Computed values

DFT-PBEsol predicts that Cr3N2 in R-3m (-2.4% uniaxial strain along [1-100]) has a calculated Eg of 0.00 eV.